Calculated properties

Formula  Space group  System  Method  Result
Ti2S4Br3Cl  #1  keeping the Hf2S4Br3Cl lattice  r²SCAN+D3(BJ)  mean NN distance 2.336 Å; average distance from the Ti site to its 8 nearest neighbors 2.584 Å
palladium tin antimonide PdSnSb  #216  keeping the NiSnSb lattice  r2SCAN  mean NN distance 2.732 Å; average distance from the Pd site to its 8 nearest neighbors 2.732 Å
Pb4Se3S  #8  keeping the Sn4Se3S lattice  PBEsol  mean NN distance 2.719 Å; average Pb-site bond length (first coordination sphere) 2.833 Å
silver nickel phosphide AgNiP  #216  keeping the CuNiP lattice  r2SCAN  mean NN distance 2.302 Å; average distance from the Ag site to its 4 nearest neighbors 2.302 Å
Ba-Ti-Ir-In compound BaTiIrIn  #216  -  PBEsol  mean NN distance 2.992 Å; lattice parameter along the a axis 6.910 Å; average distance from the Ba site to its 8 nearest neighbors 2.992 Å
NaIn3P2Te2  P-4m2  on the lattice of AgIn3P2Te2  r2SCAN  mean NN distance 2.644 Å; average distance from the Na site to its 4 nearest neighbors 2.905 Å
MgLu2N  P63/mmc  on the lattice of MgSc2N  r2SCAN  mean NN distance 2.518 Å; average distance from the Lu site to its 3 nearest neighbors 2.281 Å
Hf-Fe compound HfFe5  #216  uniaxial ε_[110] = +3.6%, ε_⊥ = 0  r2SCAN  mean NN distance 2.558 Å; min. Fe–1NN distance 2.417 Å; d_max from Fe to its first coordination shell 3.025 Å